DFT results

Formula, Case, Functional, Remark, Q_Bader of Si (ground state) [e], "Bader atomic charge q(Si) in the core-hole final state, hole charge counted [e]"
"Si(100)-(2×1), with one H on each dimer atom", "surface Si atom (bonded to H and 3 Si; 1.4 Å below the adsorbate-free surface's top heavy atom) beside intact adsorbed MoOCl4, coverage 0.85 per nm²", r2SCAN on r2SCAN+rVV10 geometries, "partly dissociated, with a bond stretched by over 18%; at best metastable, as a reacted form is lower; a bond of the surface opens", 0.50, -0.81